Calculated properties

r2SCAN run on MgCd5S6 (P3m1), neutral Cd vacancy (site 3 of 5), 48-atom cell, from the pure elements finished: ΔEf = 4.60 eV
vdW-DF3-opt1 run on GaNiRuV (I-4m2) finished: electronic density of states near the Fermi level (within about 0.4 eV) = 0.755 states/eV per atom
MS1 run on HfTi2Al2, (100) film, about 7 Å thick (on the ordered crystal's own axes), with Ga for the outermost Al finished: work function Φ = 3.92 eV
mBEEF run on Al3Ga2InSb6 (Cm), silicon substitutional on gallium (site 2 of 2), substituted fraction x = 1/6 (remark: doubtful: it includes the strain energy of another functional's geometry) finished: energy of substitution = 1.35 eV